DFT results

| Compound | Symmetry | Case | Method | Remark | Result |
|---|---|---|---|---|---|
| pristine (010) surface of β-Ga₂O₃ | - | ordered monolayer of the alcohol C10H5F17O (R-OH → RO* + H*, R = 1H,1H,2H,2H-perfluorodecyl, H* on a surface anion), molecules packed at 2.91 per nm², 2 to a cell | optB88-vdW on rev-vdW-DF2 geometries | not checked against measurements; the uncoated surface has a lower, rebuilt form | reaction energy per molecule (from the uncoated surface and the gas, negative if favourable) -3.18 eV |
| amorphous oxide of In and Ga in the atomic ratio 1:5 | - | In atom (bonded to 7 O; to 6 O without the defect; 2.68 Å from the defect) at interstitial H (charge -1; as a hydroxyl; nearest metals Ga at 2.6 Å, In at 2.7 Å, Ga at 2.8 Å, Ga at 3.1 Å and Ga at 3.2 Å) | LAK on r²SCAN geometries | such values missed their lab check, which had only other elements; a learned potential made the glass; metals trap two of the electrons, and in HSE06 such forms are almost never as stable as charge +1; includes a lasting rearrangement of the glass; the sign means little, as η is near 1 | quadrupole coupling C_Q of ¹¹⁵In 142 MHz |
| single adatom of W on Ru(0001) with one quarter of its top-layer sites taken by Ga | - | - | GGA-PBEsol | the added element's arrangement is assumed | distance to the nearest Ru atom (at the easiest hop's saddle) 2.21 Å; height above the clean surface's outermost atom (at the easiest hop's saddle) 1.42 Å; Bader charge (at the easiest hop's saddle) 0.38 e; magnitude of its Hirshfeld spin moment (at the easiest hop's saddle) 0.00 μB |
| wurtzite GaN alloyed with Cr at 8.33% of the cation sites | - | stress-free, Ga₄₄Cr₄N₄₈ SQS supercell, one configuration | HSE | not checked against measurements | static permittivity perpendicular to c (at fixed strain) 9.96; static permittivity along c (at fixed strain) 10.93 |
| InSb (F-43m) with Sn on 3.12% of the Sb sites (4.5×10²⁰ cm⁻³) | - | periodic array of neutral dopants, at the undoped r2SCAN+rVV10 lattice, no spin-orbit coupling | LAK on r²SCAN geometries | not checked against measurements | Fermi level below the valence band edge (undoped host with as many holes in jellium) 0.198 eV |
| monoclinic HfO₂ | P2₁/c | Ba_Hf–Cuᵢ, spin-1 center in the +1 charge state, symmetry close to C1 | DD-PBE0 on HSE06 geometries | - | net spin on all the Ba atoms 0.02 electrons; net spin on all the Cu atoms 0.62 electrons; net spin on all the Hf atoms -0.03 electrons; net spin on all the O atoms 1.39 electrons |
| reaction Si2H6* + Cl* → SiH3SiH2* + HCl* on Si-terminated IrSi(011) (axes b < a < c) precovered with 8.9 Cl per nm² | - | cell cross-section 1.57 nm^2 | RPBE//rev-vdW-DF2 | - | activation barrier from the separately adsorbed reactants 2.16 eV; reverse activation barrier from the separately adsorbed products 2.66 eV |
| near-interface In vacancy at Al₂O₃ on In-terminated InP(001) | - | d = 1.2 Å from interface 1 on the InP side, upper InP (001) face with cation termination contacting Al₂O₃, 2×O + 2×P coordination | r²SCAN | one site in one model; a metastable level in HSE06; the defect moves or rebonds away from this site; includes a wider rearrangement of the stack; not converged with the cell's size; the same calculation in HSE06 missed its lab check | transition level above valence band of InP (+1/0) 0.93 eV |
| amorphous SiO2 with 1.4 free OH per nm² | - | etch step (*O)3SiF + HF(g) → (*O)2SiF2 + *OH (HF breaking the Si-O back bond, with a neighbouring group of the surface as the proton's relay), at the Si that starts bonded to F at 1.58, O at 1.63, O at 1.63 and O at 1.65 Å, whose 1.63 Å bond breaks, 1.45 nm² cell | HSE06-D3(BJ)//r²SCAN+rVV10 | not checked against measurements; one patch of a glass that a learned potential made; one site of one small amorphous model; other bonds change too; the surface is metastable, as it has a lower form | reaction energy (from the separated reactants to the product) -1.23 eV |
| O vacancy near the interface of SiO2 on Si3N4 (model 2) | - | a-SiO₂ side, 5.4 Å from interface 1, site with 2 Si nearest neighbors | HSE | one site in one model; the carrier is trapped on other atoms nearby; its rebonding leaves an atom further out short of a bond; this method missed its lab check | effective correlation energy U (charge +1) -1.00 eV |
| hexagonal La₂O₃ | - | point defect Taᵢ | r²SCAN | - | Bader charge of the Ta atom (defect charge 0) 1.33 e; Bader charge of the Ta atom (defect charge -1) 1.09 e |
| reaction 3/2 ScCp2Cl(g) + SiH4(g) → ScSi(s) + 1/2 ScCl3(g) + 3 CpH(g) + 1/2 H2(g) | - | - | rev-vdW-DF2 | this method missed its lab check, putting depositions too far uphill | electronic reaction energy 2.43 eV; reaction free energy with each gas at 1 bar (200 °C) 1.38 eV; reaction free energy with each gas at 1 bar (300 °C) 1.15 eV; reaction free energy with each gas at 1 bar (400 °C) 0.92 eV |